Computed values

Fe3InGaO6 (space group P1) was studied in r2SCAN+U, where its largest atomic moment equals 3.33 μB, its magnetisation equals 0.00 T and its lead of parallel spins over the best other order equals -71 meV per magnetic atom.